DFT results

Compound, Space group, System, Theory, Remark, Result
Mg5ZnO6, P2/m, "under uniaxial strain of -3.6% in the [001] direction, other dimensions fixed", PBE, -, strain-induced change in total energy 13.71 meV per atom; tension-positive uniaxial stress -12.41 GPa
ZrSe2, -, 2D slab, PBE, -, ionisation energy 6.32 eV
GeSi5, P3m1, [0001] axis strained uniaxially by +2%, PBE, -, hole eff. mass (directional harmonic avg.) 0.192 m₀; strain-induced change in total energy 4.329 meV per atom; tension-positive uniaxial stress 3.331 GPa
HfSiC2, P63mc, -, PBE, -, CBM effective mass 0.49 m₀
Ti2AlC MAX phase, -, -, r2SCAN, -, minimum optical phonon frequency ω_min at the Γ point (imaginary modes negative) 99.98 cm⁻¹
ordered InTe0.5Se0.25S0.25, P3m1, (0001) plane strained biaxially by -0.75%, PBE+D3(BJ), -, CBM effective mass 0.07 m₀
PdPt2Co3O6, C2/m, (001) plane strained biaxially by -2.4%, PET-OMat-S (machine-learned potential), -, strain-induced change in total energy 14.21 meV per atom; direction-averaged in-plane stress σip (positive for tension) -9.467 GPa
Ga2AlSb3, I-4m2, -, PBEsol, -, C33 81.39 GPa; C44 38.33 GPa
RbMn3F10, Pmma, -, r2SCAN, -, largest local magnetic moment (spin contribution) 4.040 μ_B
K2Se3, Cmc21, -, PBE, -, hole eff. mass (directional harmonic avg.) 1.417 m₀
MnFe5, P2/m, (010) plane strained biaxially by +0.5%, PET-OMat-S (machine-learned potential), -, cell volume per atom 11.3 Å3/atom
Hf7Fe3B2C6, P6/mmm, -, PBE, -, heat of formation -0.21 eV atom⁻¹
K2SrH2Br2, P4/mmm, -, HSE06@PBE, -, calculated electronic band gap 4.03 eV
InGaAlP3, Imm2, -, PBEsol, doubtful, CBM effective mass 0.16 m₀
ordered Na0.5Li0.5NbO3, Cmmm, -, PBE, -, CBM effective mass 0.43 m₀
GaAl2F9, P-3m1, -, PET-MAD-S 1.6 (machine-learned potential), without LO-TO splitting, ω_max(Γ) 764 cm⁻¹
W2MoSi6, C222, (100) plane strained biaxially by +2.4%, PBE, -, strain-induced change in total energy 22.73 meV per atom; direction-averaged in-plane stress σip (positive for tension) 10.53 GPa
HfNb2CN2, P3m1, -, r2SCAN, -, volumetric mass density 9.981 g/cm³; ⟨dNN⟩ 2.224 Å; lattice constant a 3.167 Å; c 7.744 Å; average nearest-neighbor distance at the 6-coordinate Hf site 2.256 Å
CaMn5Ir2, Amm2, -, PBE, -, net magnetic moment μ 2.37 μ_B/atom
ordered Sc0.6Ga0.2Al0.2N, R3m, cell parameters taken from Sc3InAlN5, PBE, -, minimum optical phonon frequency ω_min at the Γ point (imaginary modes negative) 73.96 cm⁻¹
TiTa2NbCo8, R3m, -, MACE-MPA-0 (machine-learned potential), -, cell volume per atom 12.7 Å3/atom
ordered Ge0.25Si0.75O2, C2, [010] axis strained uniaxially by +1.2%, PBEsol, -, calculated electronic band gap 4.75 eV
Pb4MgSe3Te2, R3m, -, PBE, -, transverse sound velocity vt of the polycrystalline aggregate 1.742 km/s; Debye temperature from elastic constants 185.6 K
ordered In0.25Ga0.75As, Cm, (100) plane strained biaxially by +1.6%, PBE+D3(BJ), -, cell volume per atom 25.4 Å3/atom
ZrTiNbN3, Imm2, (001) plane strained biaxially by -2.4%, CHGNet 0.3.0 (machine-learned potential), -, strain-induced change in total energy 8.854 meV per atom; direction-averaged in-plane stress σip (positive for tension) -5.723 GPa
ordered In0.25Ga0.25Al0.5N, I-42m, -, PBEsol, -, calculated electronic band gap 1.71 eV
ordered In0.5Al0.5GaSe3, Cm, -, HSE06@PBE, -, calculated direct band gap 1.680 eV
Cu3Ge, P-6m2, -, RPBE, -, calculated electronic band gap 0.00 eV
LuPt4P2, P42/mnm, -, PBEsol, -, density of states within about 0.4 eV of the Fermi energy 0.329 states/eV per atom; VRH shear modulus G 49.19 GPa; modulus of elasticity (Hill average) 136.3 GPa; C11 242.3 GPa; C12 179.5 GPa; C13 170.2 GPa
Fe4Pt3Pd, Cmmm, "+1% (010) biaxial strain, out-of-plane dimension fixed", PBE, -, net magnetic moment μ 1.65 μ_B/atom
AlGaO3, R3c, -, PBE, -, cell volume per atom 9.4 Å3/atom
ordered TlGaS0.75Se1.25, P3m1, (0001) plane strained biaxially by -1%, LDA, -, strain-induced change in total energy 1.272 meV per atom; direction-averaged in-plane stress σip (positive for tension) -0.789 GPa